Relaxed structures from a DFT study of interstitial Ni at the Ga core of the 30° Shockley partial in GaP (F-43m)

They can include metastable forms and reference structures, such as a clean host or a free molecule. Learned potentials proposed many of the starting structures, and made any amorphous part.

The defect in the dipole's cell (Ga288NiP288), relaxed in r2SCAN:
577
Lattice="20.6184 -18.908 0.9328 19.5518 18.908 -0.8187 0 0 15.4207" pbc="T T T"
P 12.013 9.058 -0.337
Ga 27.621 9.824 -0.275
P 16.531 5.899 -0.173
Ga 25.436 6.672 -0.198
P 18.74 9.035 -0.153
P 25.409 9.029 -0.2
Ga 14.261 9.829 -0.219
P 14.289 12.194 -0.191
Ga 16.594 3.543 -0.111
Ga 23.28 3.53 -0.097
P 23.219 5.888 -0.146
Ga 18.763 6.677 -0.143
Ga 20.967 9.816 -0.149
P 20.971 12.176 -0.114
Ga 16.532 12.972 -0.121
Ga 23.191 12.96 -0.142
P 23.215 15.32 -0.069
Ga 21.17 0.385 0.041
P 16.6 15.333 -0.034
Ga 18.84 16.135 -0.013
P 12.469 -0.44 0.141
Ga 14.622 0.4 0.052
Ga 12.491 -2.808 0.278
P 30.426 -3.455 0.385
Ga 10.315 -6.062 0.452
Ga 30.408 -5.837 0.477
P 10.345 -3.746 0.458
P 8.07 -6.742 0.572
Ga 5.866 -2.789 0.69
P 5.911 -0.411 0.825
Ga 32.7 -2.71 0.854
Ga 3.764 0.428 0.93
P 39.655 -0.405 1.061
Ga 37.452 0.396 1.118
P 32.907 -0.368 1.217
P 4.062 2.777 1.156
Ga 6.33 3.549 1.22
P 6.386 5.913 1.319
Ga 33.159 3.586 1.442
P 33.195 5.939 1.475
Ga 8.64 6.674 1.5
P 9.215 -0.602 1.617
P 10.984 2.702 1.625
P 30.957 2.823 1.627
Ga 28.759 6.719 1.609
P 28.743 9.066 1.631
Ga 10.892 9.885 1.566
Ga 13.211 3.537 1.733
P 13.16 5.9 1.66
P 26.556 5.901 1.722
Ga 15.4 6.683 1.74
P 15.386 9.044 1.721
Ga 24.299 9.812 1.736
P 28.823 -0.353 1.754
P 17.719 2.748 1.84
P 24.398 2.746 1.836
Ga 19.943 3.532 1.848
Ga 26.605 3.538 1.775
P 19.881 5.89 1.792
Ga 22.105 6.672 1.782
P 22.078 9.03 1.774
Ga 17.622 9.824 1.772
P 17.639 12.185 1.809
P 24.295 12.169 1.767
Ga 19.87 12.971 1.825
Ga 24.524 0.388 1.932
P 19.924 15.333 1.907
Ga 22.149 16.133 1.887
P 15.644 -0.399 2.033
P 22.312 -0.404 1.969
Ga 11.304 0.378 1.994
Ga 17.854 0.393 1.989
P 18.016 -16.142 2.12
Ga 20.237 -15.343 2.089
P 20.225 -3.544 2.106
Ga 15.772 -2.758 2.133
Ga 22.449 -2.76 2.109
Ga 29.067 -2.702 2.099
P 20.296 -12.983 2.165
Ga 15.859 -12.19 2.221
Ga 22.526 -12.197 2.175
P 15.863 -9.832 2.245
P 22.544 -9.836 2.201
Ga 24.779 -9.055 2.244
Ga 18.083 -9.047 2.203
P 18.061 -6.687 2.186
P 24.761 -6.696 2.215
Ga 20.284 -5.903 2.171
P 13.568 -3.562 2.222
P 26.893 -3.558 2.161
Ga 30.943 0.528 2.188
Ga 13.609 -5.923 2.263
Ga 26.994 -5.91 2.277
Ga 9.191 -2.89 2.309
P 29.28 -9.851 2.391
Ga 11.417 -9.08 2.371
P 11.402 -6.729 2.4
P 31.531 -6.635 2.449
Ga 6.958 -5.962 2.512
P 6.976 -3.61 2.564
Ga 7.218 0.394 2.631
Ga 33.792 -5.901 2.66
P 33.85 -3.544 2.763
Ga 36.113 -2.776 2.835
P 2.74 -0.405 2.863
Ga 0.543 0.407 2.92
P 36.359 -0.417 3.029
Ga 34.169 0.368 3.121
P 7.5 2.715 3.134
P 34.259 2.754 3.323
Ga 32.095 6.711 3.423
Ga 9.778 3.453 3.478
Ga 29.884 3.674 3.537
P 9.774 5.844 3.458
P 29.859 6 3.536
P 12.014 9.058 3.513
Ga 12.011 6.676 3.561
Ga 14.259 9.835 3.637
Ga 27.632 9.829 3.576
Ni 29.685 -1.106 3.703
P 14.346 2.746 3.702
P 27.722 2.755 3.696
Ga 16.584 3.532 3.748
P 16.526 5.892 3.682
P 23.225 5.891 3.707
Ga 18.759 6.674 3.713
Ga 25.442 6.683 3.654
P 18.74 9.035 3.701
P 25.415 9.04 3.653
Ga 20.969 9.82 3.706
P 14.281 12.201 3.668
P 20.981 12.182 3.74
Ga 16.524 12.975 3.74
Ga 23.206 12.971 3.711
Ga 27.775 0.385 3.801
P 21.068 2.745 3.784
Ga 23.282 3.531 3.758
P 16.584 15.336 3.833
P 23.26 15.336 3.782
Ga 18.821 16.133 3.848
P 18.995 -0.402 3.908
P 25.596 -0.406 3.9
Ga 14.469 0.395 3.931
Ga 21.2 0.387 3.887
P 21.337 -16.134 4.012
Ga 23.575 -15.334 4.023
Ga 19.107 -2.759 4.024
P 12.227 -0.416 4.039
Ga 16.912 -15.347 4.065
P 16.962 -12.983 4.133
P 23.645 -12.973 4.106
Ga 19.183 -12.194 4.1
P 19.196 -9.832 4.128
Ga 21.424 -9.047 4.126
P 21.406 -6.687 4.107
Ga 16.948 -5.908 4.116
Ga 23.638 -5.905 4.132
P 16.894 -3.549 4.056
P 23.586 -3.546 4.06
Ga 12.437 -2.771 4.137
Ga 25.822 -2.754 4.094
Ga 25.888 -12.187 4.169
P 25.922 -9.818 4.185
Ga 14.755 -9.056 4.184
P 14.734 -6.7 4.175
P 28.177 -6.628 4.232
P 12.543 -9.853 4.267
Ga 28.168 -9.016 4.289
Ga 10.259 -5.905 4.315
Ga 30.406 -5.716 4.306
P 10.221 -3.512 4.327
P 30.481 -3.275 4.289
P 8.061 -6.724 4.426
Ga 5.938 -2.789 4.538
P 6.192 -0.42 4.634
Ga 32.775 -2.726 4.723
Ga 3.946 0.401 4.752
Ga 31.069 0.576 4.786
P 39.591 -0.405 4.935
Ga 37.392 0.401 5.006
P 4.093 2.764 5.002
P 33.137 -0.405 5.089
Ga 6.349 3.539 5.059
P 6.397 5.907 5.162
Ga 33.188 3.593 5.274
P 33.204 5.944 5.332
Ga 8.645 6.678 5.345
P 30.988 2.836 5.405
Ga 10.891 9.899 5.403
P 10.941 2.677 5.504
P 13.148 5.883 5.517
Ga 28.754 6.725 5.486
P 28.741 9.071 5.492
Ga 13.19 3.514 5.597
Ga 26.597 3.544 5.609
P 19.883 5.889 5.645
P 26.55 5.905 5.574
Ga 15.391 6.673 5.594
Ga 22.106 6.67 5.634
P 15.382 9.037 5.573
P 22.077 9.028 5.628
Ga 17.62 9.819 5.625
Ga 24.297 9.808 5.591
P 24.289 12.164 5.627
P 17.724 2.749 5.691
P 24.391 2.746 5.692
Ga 19.946 3.532 5.7
P 17.642 12.18 5.66
Ga 19.872 12.971 5.675
Ga 22.156 16.138 5.726
P 15.665 -0.404 5.828
P 22.288 -0.407 5.839
P 29.106 -0.382 5.817
Ga 17.869 0.393 5.809
Ga 24.489 0.387 5.812
P 19.931 15.333 5.752
Ga 20.228 -15.339 5.949
P 18.003 -16.138 5.982
P 20.293 -12.978 6.021
Ga 22.524 -12.186 6.031
P 18.06 -6.686 6.047
Ga 20.283 -5.904 6.029
P 13.571 -3.568 6.043
P 20.222 -3.546 5.967
Ga 15.774 -2.762 5.971
Ga 22.445 -2.763 5.966
Ga 11.172 0.368 6.043
Ga 15.866 -12.186 6.076
P 15.865 -9.829 6.105
P 22.55 -9.826 6.056
Ga 18.085 -9.045 6.061
Ga 24.787 -9.041 6.101
P 24.783 -6.678 6.073
Ga 13.613 -5.927 6.103
Ga 27.022 -5.877 6.141
P 27.006 -3.515 6.052
P 29.283 -9.846 6.24
Ga 11.417 -9.084 6.193
P 11.405 -6.735 6.19
Ga 29.256 -2.7 6.192
P 31.523 -6.617 6.281
Ga 6.951 -5.974 6.379
Ga 9.157 -2.888 6.376
Ga 33.785 -5.898 6.526
P 6.951 -3.626 6.457
P 33.866 -3.54 6.653
Ga 36.115 -2.763 6.716
P 2.772 -0.398 6.652
Ga 0.569 0.407 6.728
Ga 7.085 0.413 6.686
P 36.299 -0.4 6.939
P 7.462 2.743 7.011
P 9.156 -0.595 7.062
Ga 34.096 0.43 7.066
P 34.244 2.792 7.197
Ga 9.755 3.473 7.346
P 9.765 5.857 7.314
Ga 32.087 6.719 7.277
Ga 29.893 3.567 7.373
P 29.874 5.931 7.378
Ga 12.007 6.682 7.412
P 12.011 9.063 7.36
Ga 27.62 9.823 7.433
P 27.699 2.774 7.535
P 16.531 5.899 7.536
Ga 25.436 6.672 7.511
P 25.409 9.029 7.509
Ga 14.26 9.829 7.49
P 14.289 12.192 7.519
Ga 27.832 0.422 7.624
P 14.369 2.746 7.554
P 21.063 2.743 7.641
Ga 16.594 3.543 7.598
Ga 23.28 3.53 7.616
P 23.219 5.888 7.564
Ga 18.762 6.677 7.566
P 18.739 9.035 7.556
Ga 20.966 9.817 7.56
P 20.97 12.177 7.596
Ga 16.533 12.972 7.591
Ga 23.19 12.961 7.567
P 23.215 15.321 7.641
P 25.634 -0.4 7.729
P 16.612 15.332 7.687
Ga 18.848 16.134 7.704
P 12.468 -0.441 7.849
P 18.955 -0.399 7.771
Ga 14.622 0.4 7.761
Ga 21.169 0.385 7.751
P 21.345 -16.135 7.858
Ga 16.91 -15.341 7.93
Ga 23.582 -15.339 7.867
P 16.877 -3.543 7.913
P 23.59 -3.543 7.91
Ga 19.094 -2.757 7.88
Ga 25.823 -2.752 7.934
P 16.963 -12.979 7.992
P 23.645 -12.979 7.952
Ga 19.185 -12.192 7.958
Ga 25.889 -12.204 8.017
P 19.201 -9.831 7.983
P 25.917 -9.835 8.039
Ga 14.744 -9.052 8.04
Ga 21.428 -9.046 7.982
P 14.719 -6.693 8.033
P 21.412 -6.686 7.962
Ga 16.937 -5.904 7.972
Ga 23.643 -5.903 7.984
Ga 12.49 -2.808 7.987
P 12.524 -9.831 8.122
Ga 28.159 -9.042 8.146
P 28.171 -6.666 8.097
Ga 10.314 -6.062 8.161
Ga 30.419 -5.846 8.208
P 10.344 -3.746 8.166
P 30.454 -3.474 8.166
P 8.069 -6.742 8.281
Ga 5.866 -2.789 8.4
P 5.911 -0.411 8.535
Ga 32.715 -2.704 8.564
Ga 3.764 0.427 8.641
P 39.66 -0.406 8.777
Ga 37.459 0.398 8.84
P 32.88 -0.355 8.939
P 4.061 2.776 8.867
Ga 6.33 3.547 8.93
P 6.385 5.909 9.029
Ga 33.166 3.603 9.154
P 33.199 5.952 9.187
Ga 8.639 6.668 9.21
P 9.216 -0.602 9.326
P 10.983 2.701 9.334
P 30.954 2.88 9.315
Ga 28.759 6.718 9.315
P 28.743 9.066 9.338
Ga 10.897 9.858 9.275
Ga 13.21 3.537 9.441
P 13.158 5.9 9.366
P 26.555 5.903 9.43
Ga 15.399 6.681 9.449
P 15.385 9.042 9.43
Ga 24.299 9.814 9.444
P 17.717 2.749 9.549
P 24.398 2.748 9.545
Ga 26.608 3.541 9.481
P 19.88 5.89 9.502
Ga 22.104 6.672 9.491
P 22.078 9.031 9.483
Ga 17.622 9.822 9.482
P 17.64 12.182 9.52
P 24.295 12.171 9.476
Ga 19.871 12.97 9.536
P 28.884 -0.394 9.579
Ga 24.515 0.388 9.646
Ga 19.941 3.533 9.557
P 19.928 15.331 9.622
Ga 22.152 16.131 9.6
P 15.641 -0.398 9.742
P 22.306 -0.404 9.681
Ga 11.304 0.377 9.704
Ga 17.851 0.394 9.698
P 18.017 -16.14 9.834
Ga 20.238 -15.341 9.802
P 20.225 -3.544 9.815
Ga 15.77 -2.757 9.841
Ga 22.449 -2.76 9.815
P 20.297 -12.981 9.875
Ga 15.863 -12.183 9.932
Ga 22.528 -12.194 9.885
P 22.549 -9.832 9.912
Ga 18.085 -9.044 9.913
P 18.062 -6.686 9.896
P 24.776 -6.687 9.928
Ga 20.285 -5.902 9.88
P 13.567 -3.562 9.931
P 26.971 -3.534 9.906
Ga 30.941 0.62 9.94
P 15.865 -9.827 9.955
Ga 24.784 -9.049 9.955
Ga 13.608 -5.923 9.973
Ga 27.014 -5.895 9.997
Ga 9.191 -2.891 10.019
Ga 29.206 -2.71 9.975
P 29.28 -9.861 10.101
Ga 11.417 -9.08 10.08
P 11.401 -6.729 10.109
P 31.54 -6.675 10.166
Ga 6.958 -5.964 10.223
P 6.977 -3.61 10.274
Ga 7.218 0.393 10.342
Ga 33.791 -5.913 10.371
P 33.852 -3.551 10.47
Ga 36.115 -2.777 10.55
P 2.743 -0.407 10.575
Ga 0.547 0.405 10.633
P 36.346 -0.417 10.743
Ga 34.15 0.36 10.837
P 7.5 2.712 10.845
P 34.251 2.752 11.037
Ga 32.095 6.719 11.135
Ga 9.778 3.449 11.188
P 9.774 5.838 11.169
P 29.857 6.014 11.247
P 12.017 9.041 11.227
Ga 29.883 3.69 11.254
Ga 12.013 6.665 11.273
Ga 14.259 9.828 11.348
Ga 27.634 9.826 11.287
P 14.345 2.747 11.412
P 27.721 2.758 11.399
P 16.525 5.892 11.393
P 23.225 5.894 11.416
Ga 18.759 6.673 11.423
Ga 25.441 6.689 11.359
P 18.74 9.034 11.411
P 25.414 9.044 11.361
Ga 20.969 9.818 11.416
P 14.283 12.194 11.378
Ga 23.207 12.97 11.422
Ga 27.794 0.373 11.515
P 21.066 2.747 11.492
Ga 16.583 3.532 11.458
Ga 23.28 3.534 11.465
P 20.982 12.181 11.451
Ga 16.525 12.971 11.45
P 16.583 15.332 11.546
P 23.263 15.335 11.495
P 18.989 -0.401 11.617
P 25.595 -0.403 11.605
Ga 14.468 0.396 11.641
Ga 21.192 0.39 11.595
Ga 18.82 16.131 11.56
P 21.337 -16.135 11.723
Ga 23.574 -15.337 11.734
Ga 19.102 -2.758 11.73
P 12.226 -0.416 11.749
Ga 16.906 -15.348 11.777
P 16.961 -12.984 11.844
P 23.642 -12.977 11.816
Ga 19.183 -12.194 11.81
P 19.196 -9.832 11.838
Ga 21.424 -9.048 11.835
P 21.406 -6.687 11.816
Ga 16.947 -5.906 11.825
Ga 23.637 -5.906 11.839
P 16.891 -3.548 11.764
P 23.578 -3.548 11.765
Ga 12.437 -2.771 11.847
Ga 25.808 -2.753 11.794
Ga 25.884 -12.196 11.879
P 25.915 -9.829 11.896
Ga 14.756 -9.052 11.894
P 14.733 -6.698 11.885
P 12.544 -9.847 11.977
Ga 28.159 -9.042 12.002
P 28.171 -6.664 11.951
Ga 10.26 -5.905 12.025
Ga 30.414 -5.831 12.047
P 10.221 -3.512 12.038
P 30.442 -3.442 11.966
P 8.062 -6.725 12.137
Ga 5.94 -2.79 12.25
P 6.194 -0.422 12.345
Ga 32.735 -2.734 12.396
Ga 31.009 0.62 12.422
Ga 3.948 0.399 12.463
P 39.589 -0.407 12.644
Ga 37.39 0.398 12.713
P 4.093 2.762 12.712
P 33.061 -0.412 12.783
Ga 6.349 3.535 12.77
P 6.395 5.902 12.873
Ga 33.185 3.605 12.986
P 33.206 5.953 13.043
P 30.988 2.863 13.132
Ga 8.643 6.667 13.058
Ga 10.895 9.864 13.125
P 10.941 2.676 13.216
P 13.148 5.881 13.232
Ga 28.757 6.725 13.203
P 28.742 9.071 13.206
Ga 13.19 3.512 13.309
Ga 26.593 3.563 13.302
P 26.548 5.918 13.28
Ga 15.392 6.671 13.306
Ga 22.107 6.67 13.345
P 15.383 9.035 13.285
P 22.077 9.028 13.339
Ga 17.621 9.817 13.336
Ga 24.298 9.807 13.302
P 24.29 12.163 13.338
P 29.055 -0.34 13.416
P 17.723 2.749 13.401
P 24.39 2.751 13.398
Ga 19.946 3.532 13.411
P 19.883 5.89 13.356
P 17.643 12.179 13.371
Ga 19.873 12.969 13.386
Ga 22.157 16.137 13.437
P 15.664 -0.403 13.539
P 22.28 -0.405 13.544
Ga 17.867 0.393 13.521
Ga 24.479 0.391 13.51
P 19.932 15.331 13.463
P 18 -16.141 13.691
Ga 20.226 -15.34 13.659
P 20.291 -12.979 13.731
Ga 22.522 -12.188 13.742
Ga 20.28 -5.904 13.737
P 20.212 -3.546 13.672
Ga 15.774 -2.761 13.682
Ga 22.43 -2.761 13.666
Ga 15.867 -12.181 13.786
P 15.866 -9.825 13.815
P 22.548 -9.827 13.767
Ga 18.085 -9.044 13.771
Ga 24.785 -9.044 13.812
P 18.058 -6.686 13.756
P 24.78 -6.679 13.782
Ga 13.613 -5.926 13.813
Ga 27.019 -5.882 13.849
P 13.571 -3.567 13.754
P 26.986 -3.516 13.753
Ga 29.228 -2.676 13.804
Ga 11.173 0.368 13.755
Ga 11.417 -9.082 13.905
P 11.405 -6.733 13.901
P 29.281 -9.862 13.953
P 31.533 -6.666 14.01
Ga 6.952 -5.975 14.089
Ga 9.158 -2.888 14.088
Ga 33.784 -5.909 14.234
P 6.952 -3.627 14.169
P 33.827 -3.548 14.343
Ga 36.091 -2.767 14.415
P 2.773 -0.399 14.362
Ga 0.569 0.405 14.436
Ga 7.086 0.412 14.397
P 36.283 -0.403 14.635
Ga 34.075 0.419 14.746
P 7.462 2.742 14.723
P 9.156 -0.596 14.774
P 34.238 2.783 14.901
P 9.765 5.855 15.028
Ga 32.087 6.721 14.989
Ga 9.756 3.472 15.058
Ga 29.903 3.564 15.104
P 29.877 5.93 15.1
Ga 12.008 6.678 15.13
Ga 27.811 0.474 15.238
P 27.693 2.81 15.233
P 14.369 2.745 15.267
P 25.631 -0.392 15.421
P 21.064 2.743 15.352
P 18.956 -0.399 15.482
P 21.344 -16.137 15.567
Ga 16.904 -15.345 15.639
Ga 23.582 -15.34 15.576
P 16.877 -3.543 15.624
P 23.563 -3.544 15.608
Ga 19.094 -2.756 15.591
Ga 25.784 -2.748 15.618
P 16.96 -12.982 15.701
P 23.644 -12.98 15.662
Ga 19.182 -12.194 15.668
Ga 25.888 -12.205 15.727
P 19.198 -9.833 15.693
P 25.914 -9.836 15.749
Ga 21.425 -9.048 15.692
P 14.719 -6.692 15.743
P 21.406 -6.688 15.67
Ga 16.937 -5.904 15.683
Ga 23.636 -5.904 15.69
P 12.524 -9.83 15.833
Ga 14.745 -9.051 15.751
P 28.165 -6.669 15.803
Ga 28.157 -9.046 15.854
